DFT results

We ran PBEsol on Ge3Si3N8 [R3] (-4.5% biaxial strain in the (0001) plane, other dimensions held) and found that its calculated direct gap Eg,dir is 3.659 eV. When an atomically thin sheet of ordered SnS0.5Se0.5 is calculated with HSE06@PBE, the ionization potential (IP) is 4.41 eV. When cotunnite (PbCl2) [Pnma] is calculated with r2SCAN (remark: doubtful), the me* is 0.77 m₀. When SrSnTi2S6 [P4/mmm] is calculated with PBE, the atomic volume is 21.6 Å³ per atom. When Hf2Ta2NbC5 [R-3m] is calculated with SevenNet-l3i5 (machine-learned potential) (remark: without LO-TO splitting), the highest phonon wavenumber at q = 0 (without LO–TO splitting) is 668 1/cm. We ran PBEsol on MgTiO3 [I4/mcm] (remark: doubtful) and found that its harmonic mean of the directional hole effective masses is 0.624 m₀. When Co3Ni2Si10 [C2/m] (-3% uniaxial strain along [100], other dimensions held) is calculated with PBEsol, the near-Fermi-level density of states (DOS, window half-width ≈ 0.4 eV) is 0.211 states/eV per atom, the strain-induced change in total energy is 12.28 meV atom⁻¹ and the axial stress under uniaxial loading (tensile positive) is -10.77 GPa. When Cd2SSe [R-3m] is calculated with PBEsol (remark: doubtful), the c-axis length is 19.10 Å.